DFT results

| compound | symmetry | case | method | remark | electron affinity [eV] | observed |
|---|---|---|---|---|---|---|
| Sr-Au-Bi compound Sr₂AuBi | Fm3̄m | (110) surface plane, 13.9 Å slab | PBEsol | - | 3.07 | - |
| AgSbS | Pnma | (100) surface plane, 12.3 Å slab | r2SCAN | - | 4.34 | - |
| Ba₂HfS₂Se₂ | I4/mmm | (100) surface plane, 12.3 Å slab | sX-LDA | - | 3.87 | - |
| Cd₃STe₂ | Imm2 | (010) surface plane, 13.3 Å slab | SCAN | - | 4.19 | - |
| Mo₂SSe₂Te | - | 2D sheet | HSE06 | doubtful | 4.00 | - |
| hafnium oxide | C2/m | (100) surface plane, 10.3 Å slab | OFR2 | - | 2.73 | HfO2 (phase not stated): electron affinity 2.5 eV |
| SnSe2 | R-3m | sheet, 2 layers | rVV10 | - | 5.77 | SnSe2 (P-3m1): electron affinity 5.18 eV (n-type) |
| scandium niobate | C2/m | (110) surface plane, 11.1 Å slab | TASK | - | 2.64 | - |
| Rb₂TeBr₄I₂ | I4/m | (101) surface plane, 6.4 Å slab | r2SCAN | - | 3.94 | - |
| AgCrO₃F | C2/m | 2D sheet, 1L | r2SCAN+D3(BJ) | - | 5.30 | - |
| Ga₅N₂PAs₂ | R3m | (112̄0) surface plane, 7.3 Å slab | HSE06 | - | 3.88 | - |
| HfSn2S6 | P-31m | sheet, 2 layers | HSE06+D3 | - | 5.56 | - |